Computed values

We ran r2SCAN on niobium on hafnium's site in a stack of monoclinic HfO$_2$(010) sandwiched between TiN(001) electrodes with 7.5 more oxygen atoms per nm² (3.0 Å from the electrode's outer plane at interface 1, at a site bonded to 7 O, 9.4×10¹³ per cm²) (remark: one site in one model; only its sign was checked against measurements) and found that its shift of the electron barrier (positive if the effective work function rises) is -0.11 eV.

We ran LAK on N on O's site in a stack of monoclinic HfO$_2$(010) between Mo(110) electrodes (in m-HfO$_2$, 4.4 Å from the outermost atomic plane of the electrode at interface 1, coordinated by 3 Hf, 9.4×10¹³ cm⁻²) (remark: one site in one model; only its sign was checked against measurements) and found that its shift of the electron barrier (positive if the effective work function rises) is 0.28 eV.